DFT results

Crystal & Case & Functional & Remark & Result \\
\hline
the reaction cyclo[CH(CH2CH3)CH2CH2CH2CH2]* → cyclo[C(CH2CH3)CH2CH2CH2CH2]* + H* on Rh(100) & - & r2SCAN+rVV10//rev-vdW-DF2 & the same calculation in rev-vdW-DF2 missed its lab check & reaction barrier measured from the adsorbed reactant 0.59 eV; E$_a$,app (from the gas-phase reactant) -0.52 eV \\
reaction TiCpCl3* → Ti(cyclo[CCHCHCHCH])Cl3* + H* on Al-terminated γ-TiAl(110) precovered with 6.6 H per nm² & lateral cell area: 1.37 nm² & optB88-vdW//rev-vdW-DF2 & the same calculation in rev-vdW-DF2 missed its lab check on clean surfaces' barriers; the layer rearranges into a lower form than its reference; the layer has a lower arrangement that the search missed; counts from the reactant's rearranged layer; the top may be too high, as its layer is in a higher form than the reactant's & reaction barrier measured from the adsorbed reactant 1.34 eV \\
SiCl$_4$* → SiCl$_3$* + Cl* step on CsCl-type RuSi(110) with Ru/Si termination and 16.5 Ru atoms nm⁻² of precoverage & lateral cell area: 0.97 nm² & r2SCAN+rVV10//rev-vdW-DF2 & the same calculation in rev-vdW-DF2 missed its lab check on clean surfaces' barriers; the program warned about an electronic state; the saddle is mainly another motion than the bond's breaking; DFT didn't follow the whole path; further bonds break past the saddle & reaction barrier measured from the adsorbed reactant 0.07 eV; E$_a$,app (from the gas-phase reactant) -1.04 eV \\
the reaction CH3CCHCCH3* → CH3CCHCCH2* + H* on Co/Si-terminated CoSi2(110) & - & RPBE//rev-vdW-DF2 & - & reaction barrier measured from the adsorbed reactant 1.26 eV \\
reaction NiCp(NO)* → Ni(Cp)* + NO* on Ni-terminated δ-Ni2Si(100) (axes b < a < c) precovered with 7.6 H per nm² & lateral cell area: 1.05 nm² & optB88-vdW//rev-vdW-DF2 & the same calculation in rev-vdW-DF2 missed its lab check on clean surfaces' barriers; the layer rearranges into a higher form than its reference, and a lower one may exist & reaction barrier measured from the adsorbed reactant 0.58 eV; E$_a$,app (from the gas-phase reactant) -1.83 eV; change in transition-state energy from the clean surface, with both energies relative to the gas 0.44 eV \\
reaction Ru(tmm)(CO)3* → Ru(tmm)(CO)2* + CO* on Al-terminated RuAl(100) precovered with 6.2 CH3 per nm² & 1.61 nm² cell, tmm: trimethylenemethane & rev-vdW-DF2 & this method missed its lab check on clean surfaces' barriers; DFT didn't follow the whole path & reaction barrier measured from the adsorbed reactant 1.42 eV; E$_a$,app (from the gas-phase reactant) 0.80 eV; change in transition-state energy from the clean surface, with both energies relative to the gas 1.97 eV \\
COH(ads) → OH(ads) + C(ads) on Al-terminated NiAl(100) & - & rev-vdW-DF2 & this method missed its lab check; the saddle has no imaginary mode on a rigid slab & reaction barrier measured from the adsorbed reactant 0.32 eV \\
dissociation of adsorbed Ta(CH$_3$)(NH$_3$)Cl$_2$ to adsorbed Ta(NH$_3$)Cl$_2$ and CH$_3$ on N-terminated ε-TaN(10$\bar{1}$1) & - & rev-vdW-DF2 & this method missed its lab check & reaction barrier measured from the adsorbed reactant 0.62 eV \\
conversion of cyclo[C(CH$_3$)N(CH$_3$)SiHN(CH$_3$)]* into SiHN(C(CH$_3$)(NCH$_3$))(CH$_3$)* on cobalt(0001) & - & r2SCAN+rVV10//rev-vdW-DF2 & the same calculation in rev-vdW-DF2 missed its lab check; DFT didn't follow the whole path & reaction barrier measured from the adsorbed reactant 0.06 eV \\
IrCl(CO)$_3$* dissociation to Ir(CO)$_3$* + Cl* on Zn/Ir(111) with 15.5 Zn atoms/nm² & lateral cell area: 1.03 nm² & RPBE//rev-vdW-DF2 & it may split as it lands; DFT didn't follow the whole path & reaction barrier measured from the adsorbed reactant 0.15 eV \\
reaction Cu(hfac)(vtms)* → Cu(CF3C(O)CC(CF3)O)(vtms)* + H* on Al-terminated θ-CuAl2(001) precovered with 5.5 C2H5 per nm² & 1.83 nm² cell, hfac: hexafluoroacetylacetonate, vtms: vinyltrimethylsilane, SiC5H12 & r2SCAN+rVV10//rev-vdW-DF2 & the same calculation in rev-vdW-DF2 missed its lab check on clean surfaces' barriers; the surface itself rearranges; it may split as it lands; the layer rearranges into a higher form than its reference, and a lower one may exist & reaction barrier measured from the adsorbed reactant 2.77 eV \\
decomposition of CH$_3$CH(CH$_3$)NH$_2$* into CH$_3$CH(CH$_3$)NH* and H* over Ni/Si-terminated NiSi(010) (lattice constants ordered b < a < c) & - & RPBE//rev-vdW-DF2 & - & reaction barrier measured from the adsorbed reactant 0.71 eV; E$_a$,app (from the gas-phase reactant) 0.04 eV \\
the reaction Hf(N(CH3)2)3(NH3)(Cp)* → Hf(N(CH3)2)3(Cp)* + NH3* on Hf/N-terminated HfN(100) & - & r2SCAN+rVV10//rev-vdW-DF2 & the same calculation in rev-vdW-DF2 missed its lab check & reaction barrier measured from the adsorbed reactant 0.18 eV \\
surface reaction CH$_3$CCH_ads → CH$_3$CC_ads + H_ads on Ti$_5$Si$_3$(0001), Si/Ti termination & - & rev-vdW-DF2 & this method missed its lab check; the program warned about an electronic state & reaction barrier measured from the adsorbed reactant 1.16 eV; E$_a$,app (from the gas-phase reactant) -3.16 eV \\
the reaction RuCl2(CO)3* → RuCl(CO)3* + Cl* on Ru(0001) precovered with 7.9 NH per nm² & 1.02 nm² cell & r2SCAN+rVV10//rev-vdW-DF2 & the same calculation in rev-vdW-DF2 missed its lab check on clean surfaces' barriers; the layer rearranges into a higher form than its reference, and a lower one may exist; the barrier may be too high, as the path starts above the reactants' lowest state & reaction barrier measured from the adsorbed reactant 0.77 eV \\
surface reaction AlHI* → AlI* + H* over η2-CuAl(001) (Al/Cu termination, b < c < a setting) & - & rev-vdW-DF2 & this method missed its lab check & reaction barrier measured from the adsorbed reactant 0.67 eV \\